{"compound": "monoclinic Ga₂O₃", "system": "complex of a Ti dopant on a Ga site and a Si dopant on a Ga site, charge +1, spin 1/2, on the Ga site with 4 O at a mean 1.84 Å and the Ga site with 6 O at a mean 2.00 Å, about Cs symmetry, nucleus: O with 2 Ga at 1.85 Å and 1 Ti at 1.96 Å, 1.96 Å from the atom with the most spin", "method": "DD-PBE0 on HSE06 geometries", "isotropic hyperfine parameter a for ¹⁷O [MHz]": 4.06, "anisotropic part b of the ¹⁷O hyperfine interaction (A∥ = a_iso + 2b) [MHz]": 0.52, "¹⁷O C_Q [MHz]": 5.14, "N↑ − N↓ in the atom's Voronoi cell [electrons]": -0.004}
{"compound": "rutile TiO2", "space_group": "P42/mnm", "system": "Pt on Ti's site, charge +1, spin 1/2, about C1 symmetry, nucleus: O with 1 Pt at 1.97 Å and 2 Ti at 1.97 to 1.99 Å, 3.87 Å from the atom with the most spin", "method": "r2SCAN on HSE06 geometries", "remark": "in a test radical the isotropic part was over 25% off the all-electron value", "isotropic hyperfine parameter a for ¹⁷O [MHz]": -11.6, "anisotropic part b of the ¹⁷O hyperfine interaction (A∥ = a_iso + 2b) [MHz]": -17.7}
{"compound": "monoclinic HfO2", "space_group": "P21/c", "system": "Sr on Hf's site next to interstitial H, charge 0, spin 1/2, about C1 symmetry, nucleus: O with 2 Hf at 2.03 to 2.10 Å, 1 O at 2.08 Å and 1 Sr at 2.36 Å, with the most spin", "method": "HSE06", "remark": "this charge is never the stable one", "isotropic hyperfine parameter a for ¹⁷O [MHz]": -55.5, "anisotropic part b of the ¹⁷O hyperfine interaction (A∥ = a_iso + 2b) [MHz]": -90.8, "¹⁷O C_Q [MHz]": -9.13, "asymmetry parameter of the electric-field-gradient (EFG) tensor": 0.28, "N↑ − N↓ in the atom's Voronoi cell [electrons]": 0.557, "PAW-sphere s spin population of the atom [electrons]": 0.011}
{"compound": "B4 ZnO", "system": "Rh dopant on a Zn site, charge 0, spin 3/2, about C3v symmetry, nucleus: O with 3 Zn at 1.96 Å and 1 Rh at 2.12 Å, 2.12 Å from the atom with the most spin, mean of 3 alike", "method": "DD-PBE0 on HSE06 geometries", "isotropic hyperfine parameter a for ¹⁷O [MHz]": -20.1, "anisotropic part b of the ¹⁷O hyperfine interaction (A∥ = a_iso + 2b) [MHz]": -4.63, "¹⁷O C_Q [MHz]": -0.36, "N↑ − N↓ in the atom's Voronoi cell [electrons]": 0.146}
{"compound": "low quartz (SiO₂)", "system": "complex of a Cu interstitial defect and a Sn dopant on a Si site, charge +2, spin 1/2, about C1 symmetry, nucleus: O with 1 Si at 1.67 Å, 1 Sn at 1.97 Å and 1 Cu at 2.09 Å, 2.09 Å from the atom with the most spin", "method": "r2SCAN on HSE06 geometries", "remark": "in a test radical the isotropic part was over 25% off the all-electron value", "isotropic hyperfine parameter a for ¹⁷O [MHz]": -38.2, "anisotropic part b of the ¹⁷O hyperfine interaction (A∥ = a_iso + 2b) [MHz]": -10.3}
{"compound": "alpha-Al2O3", "space_group": "R-3c", "system": "Ca on Al's site next to Si on Al's site, charge -1, spin 1/2, about C1 symmetry, nucleus: O with 3 Al at 1.79 to 1.91 Å, 2.3 Å from the atom with the most spin", "method": "DD-PBE0 on HSE06 geometries", "remark": "this charge is never the stable one", "isotropic hyperfine parameter a for ¹⁷O [MHz]": -88.0, "anisotropic part b of the ¹⁷O hyperfine interaction (A∥ = a_iso + 2b) [MHz]": -10.9, "¹⁷O C_Q [MHz]": 2.32, "N↑ − N↓ in the atom's Voronoi cell [electrons]": 0.078}
{"compound": "ordered Hf₀.₅Zr₀.₅O₂", "space_group": "Pc, No. 7", "system": "complex of a Ta dopant on a Hf site and a Mg dopant on a Hf site, polar orthorhombic phase, Hf and Zr in alternate (001) planes, charge 0, spin 1/2, about C1 symmetry, nucleus: O with 2 Hf at 2.02 to 2.21 Å and 1 Zr at 2.17 Å, 2.62 Å from the atom with the most spin", "method": "PBEsol on HSE06 geometries", "isotropic hyperfine parameter a for ¹⁷O [MHz]": -8.04, "anisotropic part b of the ¹⁷O hyperfine interaction (A∥ = a_iso + 2b) [MHz]": -17.5, "¹⁷O C_Q [MHz]": 1.73, "N↑ − N↓ in the atom's Voronoi cell [electrons]": 0.110}
{"compound": "alpha-quartz GeO2", "space_group": "P3121", "system": "Al on Ge's site next to interstitial H, charge +1, spin 1/2, about C1 symmetry, nucleus: O with 1 Al at 1.70 Å and 1 Ge at 1.73 Å, 2.7 Å from the atom with the most spin", "method": "DD-PBE0 on HSE06 geometries", "remark": "HSE06, which gave the structure, may spread the hole too far", "isotropic hyperfine parameter a for ¹⁷O [MHz]": -14.3, "anisotropic part b of the ¹⁷O hyperfine interaction (A∥ = a_iso + 2b) [MHz]": -13.2, "¹⁷O C_Q [MHz]": -5.71, "N↑ − N↓ in the atom's Voronoi cell [electrons]": 0.074}
{"compound": "baddeleyite (ZrO₂)", "system": "complex of a La dopant on a Zr site and a Cl dopant on an O site, charge +1, spin 1/2, on the O site with 3 Zr at a mean 2.09 Å, about C1 symmetry, nucleus: O with 4 Zr at 2.17 to 2.28 Å, 2.8 Å from the atom with the most spin", "method": "r2SCAN on HSE06 geometries", "remark": "this charge is never the stable one; in a test radical the isotropic part was over 25% off the all-electron value", "isotropic hyperfine parameter a for ¹⁷O [MHz]": -6.48, "anisotropic part b of the ¹⁷O hyperfine interaction (A∥ = a_iso + 2b) [MHz]": -5.11}
{"compound": "cubic Y₂O₃", "system": "complex of a N dopant on an O site and an Al dopant on an Y site, charge 0, spin 1/2, on the Y site with 6 O at a mean 2.28 Å, about C1 symmetry, nucleus: O with 1 Al at 1.85 Å and 3 Y at 2.33 to 2.41 Å, 2.9 Å from the atom with the most spin", "method": "HSE06", "isotropic hyperfine parameter a for ¹⁷O [MHz]": -5.54, "anisotropic part b of the ¹⁷O hyperfine interaction (A∥ = a_iso + 2b) [MHz]": -3.29, "¹⁷O C_Q [MHz]": -1.63, "asymmetry parameter of the electric-field-gradient (EFG) tensor": 0.53, "N↑ − N↓ in the atom's Voronoi cell [electrons]": 0.018, "PAW-sphere s spin population of the atom [electrons]": 0.001}
{"compound": "zircon-type ZrSiO₄", "system": "complex of an O vacancy and a N dopant on an O site, charge +2, spin 1/2, about Cs symmetry, nucleus: O with 1 Si at 1.63 Å and 2 Zr at 2.13 to 2.31 Å, 2.72 Å from the atom with the most spin, mean of 2 alike", "method": "r2SCAN on HSE06 geometries", "remark": "in a test radical the isotropic part was over 25% off the all-electron value", "isotropic hyperfine parameter a for ¹⁷O [MHz]": -13.9, "anisotropic part b of the ¹⁷O hyperfine interaction (A∥ = a_iso + 2b) [MHz]": -5.92}
{"compound": "zircon-type HfSiO₄", "system": "complex of a Hf vacancy and a Si antisite on the Hf site, charge -1, spin 1/2, about C1 symmetry, nucleus: O with 1 Si at 1.70 Å and 1 Hf at 2.36 Å, with the most spin", "method": "DD-PBE0 on HSE06 geometries", "isotropic hyperfine parameter a for ¹⁷O [MHz]": -42.2, "anisotropic part b of the ¹⁷O hyperfine interaction (A∥ = a_iso + 2b) [MHz]": -132, "¹⁷O C_Q [MHz]": -14.9, "N↑ − N↓ in the atom's Voronoi cell [electrons]": 0.893}